Calculated properties

According to r2SCAN with HSE06 band edges, an Al dopant on a Si site ($\mathrm{Al_{Si}}$) in α-strontium metasilicate (site (0.12, 0.46, 0.25), multiplicity 8, Wyckoff letter f) (remark: further charges may be stable) has a unpaired electrons (charge 0) of 1 and a unpaired electrons (charge -1) of 0.00.
According to r2SCAN with HSE06 band edges, a Si self-interstitial ($\mathrm{Si_{i}}$) in chalcopyrite magnesium silicon diphosphide (I-42d, #122) (remark: further charges may be stable) has a unpaired electrons (charge +3) of 1, a unpaired electrons (charge +2) of 0.00 and a unpaired electrons (charge 0) of 0.00.
According to r2SCAN with HSE06 band edges, a N dopant on an O site ($\mathrm{N_{O}}$) in In$_{6}$WO$_{12}$ (R-3, #148) (site (0.02, 0.18, 0.88), multiplicity 18, Wyckoff letter f) has a unpaired electrons (charge +3) of 2, a unpaired electrons (charge +2) of 1, a unpaired electrons (charge +1) of 0.00 and a unpaired electrons (charge -1) of 0.00.
According to r2SCAN with HSE06 band edges, an O self-interstitial ($\mathrm{O_{i}}$) in clinopyroxene zinc metasilicate has a unpaired electrons (charge +1) of 1, a unpaired electrons (charge 0) of 0.00, a unpaired electrons (charge -1) of 1 and a unpaired electrons (charge -2) of 0.00.